First-principles data

We ran GGA-PBEsol on InCuSb (space group F-43m, No. 216) and found that its lowest zone-center optical phonon frequency (negative if imaginary) is 108.2 1/cm and its average distance an electron travels between collisions at room temperature is 9.430 nm.